NiRe2O8 in P-3 (spins up-up-down) was studied in HSE06, where its computed band gap equals 4.7 eV. Within optB86b-vdW, Hf₄SnS₈Te₂ in P3m1 is found to have a computed band gap of 0.0 eV. Within r²SCAN, ordered Sc₀.₆Al₀.₄N in I4̄m2 (on the lattice of Sc3Ga2N5) is found to have a computed band gap of 2.4 eV. MoCu₃RuNi₃ in Cm was studied in HSE06, where its computed band gap equals 0.0 eV. Within HSE06, Hg₂CdSn₂S₅ in R3m is found to have a computed band gap of 0.0 eV. Within PBEsol, CeCuPO in R3̄m is found to have a computed band gap of 0.1 eV. SrCaIrAuIn₄ in P1 (-1% biaxial strain in the (001) plane) was studied in HSE12, where its computed band gap equals 0.0 eV. C14H4Te12 in P-1 was studied in MS0, where its computed band gap equals 0.5 eV.